Task: estimate the r²SCAN result for F-43m 3C-SiC with Al impurities filling 6.25% of the C sites (N_Al = 3.0×10²¹ cm⁻³) (periodically repeated neutral dopants, lattice constants fixed at the undoped r2SCAN values, no SOC) (remark: not checked against measurements; its carriers are neither clearly free nor bound; the valence band edge is ill-defined).
Answer: shift on doping of the lowest level into which the valence band edge splits (majority spin) -0.561 eV, spectral weight of the lowest level into which the valence band edge splits (majority spin) 61 %, shift on doping of the second-lowest level into which the valence band edge splits (majority spin) 1.391 eV and spectral weight of the second-lowest level into which the valence band edge splits (majority spin) 32 %